Simulation summary

Task: estimate the HSE06 ΔSCF on r2SCAN+rVV10 geometries result for a surface Zr atom (bonded to 6 O, and to O of the adsorbate; 1.6 Å below the adsorbate-free surface's top heavy atom) beside the adsorbed product of the step O-Hf(C5H5)(NMe2)2* + H2O → O-Hf(C5H5)(NMe2)(OH)* + HNMe2 (earlier: HfCp(NMe2)3 binds at O-H and loses NMe2 as HNMe2) on monoclinic ZrO2(-111) hydroxylated to 4.5 bridged OH groups/nm² (coverage 0.75 per nm²) (remark: its lab check passed, but had no case like this; the product may have lower forms; less sure for a transition metal in a compound).
Answer: core-level Zr 3d5/2 binding-energy shift (relative to the substrate's own line) 0.01 eV